The (001) surface of Cu5Zn2 in C2/m (17.5 Å film) was studied in PBEsol, where its WF equals 4.57 eV.
The (11-20) facet of cesium nickel trichloride in P6<sub>3</sub>/mmc, #194 (7.1 Å film) was studied in vdW-DF2, where its magnetic moment per atom equals 0.40 μ_B/atom.
Within PBE, Sn<sub>Ti</sub> in Ti<sub>2</sub>HfCN<sub>2</sub> in I4/mmm, #139 (1 in 10) is found to have an electronic density of states near the Fermi level (within about 0.4 eV) of 0.346 states/eV per atom.
Within PBEsol, Vac<sub>Se</sub>[0] (site 1 of 4) in a sheet of SnGeBi<sub>4</sub>Se<sub>4</sub>Te<sub>4</sub> (28-atom cell) is found to have a theoretical occupied-unoccupied gap of 0.163 eV.
Within PET-OMat-S+D3(BJ) (machine-learned potential), InSbSeTe2 in R3m is found to have a lowest optical-branch frequency at the BZ center (negative for an imaginary mode) of 22.50 1/cm.
Within PBEsol, ScInN<sub>2</sub> in R-3m, #166 is found to have a total (electronic + ionic) dielectric constant of 42.6.
Within PBE, Li<sub>2</sub>TaNbO<sub>6</sub> in R3, #146 is found to have a volume of 10.9 Å³ per atom.
Within LDA, the (001) surface of rock-salt NbC in Fm-3m (17.9 Å film) (remark: doubtful: it includes the strain energy of another functional's geometry) is found to have a surface formation energy of 1.85 J m⁻². In experiments on NbC (Fm-3m), the mean surface energy is 2.35 J/m².
The (11-20) facet of ScAlN<sub>2</sub> in P3m1, #156 (6.7 Å film) was studied in PBE, where its valence band maximum below the vacuum level equals 4.36 eV.
Within PBE, the (10-10) facet of hafnium mononitride in P6<sub>3</sub>/mmc, #194 (10.8 Å film) is found to have an electronic density of states near the Fermi level (within about 0.2 eV) of 0.369 states/eV per atom.
Within r²SCAN, Bi substituting for Ge in GeSi9 in I-4 (1 in 4) is found to have an a of 8.677 Å, a lattice constant c of 5.481 Å, an average of the 4 shortest interatomic distances from the doping site of 2.651 Å and a relative change in volume per atom of 1.419 %.
Vac<sub>Si</sub>[0] (site 3 of 5) in GeSi<sub>3</sub> in R3, #146 (24-atom cell, Si-rich) was studied in PBEsol, where its formation enthalpy equals 3.35 eV.